Q: What does r2SCAN+rVV10 shifted to the HSE06 gap give for orthorhombic Sr5GeBi2 (space group Pnma)?
A: The real part of the refractive index for E ∥ a at 589 nm is 3.84, the refractive index along the b axis at 589 nm is 3.96 and the n (E ∥ c, λ = 589 nm) is 3.79.

Q: What does r2SCAN shifted to the HSE06 gap give for trigonal FrSbAs2O8 (space group P-3)?
A: The ordinary-ray index of refraction at a wavelength of 589 nm is 1.71 and the n (E ∥ c, λ = 589 nm) is 1.76.

Q: What does r2SCAN shifted to the HSE06 gap give for hexagonal CeHPo (space group P-6m2)?
A: The ordinary-ray index of refraction at a wavelength of 589 nm is 3.00 and the n (E ∥ c, λ = 589 nm) is 3.16.

Task: estimate the r2SCAN shifted to the HSE06 gap + SOC result for monoclinic URbO3Br (space group P21/m).
Answer: refractive index at 589 nm in a direction 22° from the a axis 1.86, refractive index at 589 nm at 36° to the c axis 1.91 and refractive index along the b axis at 589 nm 2.01

Q: What does r2SCAN shifted to the HSE06 gap give for ZnAl2Se2S2 (space group Pm)?
A: The refractive index along the b axis at 589 nm is 2.33, the refractive index at 589 nm at 24° to the c axis is 2.37 and the refractive index at 589 nm in a direction 23° from the a axis is 2.38.

Q: What does r2SCAN+U shifted to the HSE06 gap give for hexagonal KGe2V3O9 (space group P63/mmc)?
A: The ordinary-ray index of refraction at a wavelength of 589 nm is 1.98 and the n (E ∥ c, λ = 589 nm) is 1.76.

Q: What does r2SCAN shifted to the HSE06 gap + SOC give for UO2Br2·3H2O (space group P21/c)?
A: The refractive index at 589 nm in a direction 6° from the a axis is 1.80, the refractive index along the b axis at 589 nm is 1.81 and the principal refractive index at 589 nm (axis nearly normal to the ab plane) is 1.85.

Task: estimate the r2SCAN shifted to the HSE06 gap result for monoclinic AcSr2NaO4 (space group P2/m).
Answer: refractive index at 589 nm in a direction 33° from the a axis 1.85, refractive index along the b axis at 589 nm 1.88 and refractive index at 589 nm at 15° to the c axis 1.89